First-principles data

With HSE06+SOC, we obtain for As substituting for Ge in the amorphous layer at the Ti0.62(Si,Ge)0.38/Si0.5Ge0.5 interface (site 4, coordinated by 4 Ti, 1 Ge and 2 Si, sample 1) a dopant segregation energy referenced to the bulk of -1.20 eV and a ΔΦBn of -0.006 eV.

Calculations on Se substituting for Si in atomic layer 2 of the interface between amorphous Ti0.50Si0.50 and Si (site 3, coordinated by 3 Ti and 3 Si, sample 11) with r2SCAN (our DFT code, on VASP's structure) yield a dopant segregation energy referenced to the bulk of -1.83 eV and a ΔΦBn of -0.037 eV.

Calculations on the Sb-doped a-Ti0.50(Si,Ge)0.50/Si0.5Ge0.5 contact (wide-cell sample 6, dopant on Ge site 6 in plane 4, with 2 Ge and 2 Si neighbors) with HSE06+SOC yield a dopant segregation energy referenced to the bulk of -0.85 eV and a ΔΦBn of -0.508 eV.

With the mean of r2SCAN and BEEF-vdW, we obtain for O2 on a monolayer of Ru on Tc(0001), with oxygen at 1/4 ML an activation energy for O2 dissociation of 0.00 eV, an O2 dissociative adsorption energy E_ads of -4.17 eV and a work function prior to adsorption of O2 of 5.12 eV.